DFT results

crystal & symmetry & system & theory & remark & result \\
\hline
Mg$_{6}$NPAs$_{2}$ & Fm$\bar{3}$m, No. 225 & - & AM05 & - & computed band gap 0.76 eV \\
ZnPtAs & F-43m & - & PBEsol & doubtful: two programs disagree under PBEsol & electron-phonon coupling constant λ 1.044 \\
MgTiIrRh & F$\bar{4}$3m, No. 216 & - & HSE06 & - & density of states within about 0.2 eV of the Fermi level 0.050 states/eV per atom; shear modulus (Hill average) 117.7 GPa; Young's modulus (Hill average) 296.1 GPa; elastic constant C11 360.9 GPa; elastic constant C12 126.0 GPa; elastic constant C44 117.8 GPa \\
Mo3S3Se2Te & Cm & - & HSE06+D3(BJ) & - & volume 18.5 Å³/atom \\
TaAlPt$_{3}$ & Cmcm, No. 63 & cell parameters taken from TaAlRu$_{3}$ & optB88-vdW & - & density of states within about 0.2 eV of the Fermi level 0.432 states/eV per atom \\
SnTiS$_{2}$Se$_{2}$ & P3m1, No. 156 & pressurized to 6 GPa & LDA & - & computed band gap 0.00 eV \\
KPSSe$_{2}$ & Immm, No. 71 & - & TM & - & computed band gap 1.13 eV \\
Fe3Si4 & I4/mmm & - & PET-OMat-S (machine-learned potential) & - & lowest optical phonon at the zone centre (negative if imaginary) 88.82 cm⁻¹ \\